amorphous InGaZnO$_4$ surface at a coverage of 6.9 OH per nm², surface Zn atom (bonded to 4 O; 2.5 Å below the adsorbate-free surface's top heavy atom) beside intact adsorbed SiMe2(NMe2)2, coverage 0.86 per nm² by PBEsol ΔSCF on r2SCAN+rVV10 geometries (remark: its lab check passed, but had no case like this; one small patch, and a learned potential made the glass; the surface is metastable, as it has a lower form; a bond of the surface opens) → core-level Zn 2p3/2 binding-energy shift (relative to the substrate's own line) -0.02 eV
hydroxylated wurtzite ZnO(0001) (5.6 bridging OH/nm²), surface Zn atom (bonded to 3 O, and to O of the adsorbate; 1.3 Å below the adsorbate-free surface's top heavy atom) beside reacted acetic acid (split into C2H3O2 (on Zn) and H (on O)), coverage 0.92 per nm² by HSE06 ΔSCF on r2SCAN+rVV10 geometries (remark: the slab has an unscreened polarization field; the slab's own field lowers the top's lines by roughly 0.2 eV against the substrate's; other products may be lower) → core-level Zn 2p3/2 binding-energy shift (relative to the substrate's own line) 0.17 eV